Compound, Functional, Step-foot site energy referenced to the terrace [eV]
one adsorbed antimony atom at a step with a triangular microfacet (B type) on the (111) surface of copper, RPBE, -0.578